Task: estimate the r2SCAN+SOC result for monoclinic Ti<sub>3</sub>Pt<sub>4</sub>Si<sub>4</sub> (titanium platinum silicide) in C2/m.
Answer: density of states within about 0.4 eV of the Fermi level 0.476 states/eV per atom

Q: What does SevenNet-l3i5 (machine-learned potential) give for tetragonal VHfTaC<sub>3</sub> (vanadium hafnium tantalum carbide) in I4mm?
A: The volume is 11.1 Å³ per atom.

Task: estimate the r2SCAN meta-GGA result for a (100)-oriented surface of tetragonal Y-Ni-Al compound YNi<sub>2</sub>Al<sub>2</sub> in I4/mmm (7.9 Å film) (remark: doubtful).
Answer: density of states within about 0.2 eV of the Fermi level 0.629 states/eV per atom

Task: estimate the rVV10 result for antimony on the selenium site (site 2 of 3) in monoclinic Hg<sub>6</sub>SSe<sub>5</sub> in C2 (1 in 15).
Answer: calculated widest gap near the Fermi level 0.286 eV and calculated gap between filled and empty levels 0.000 eV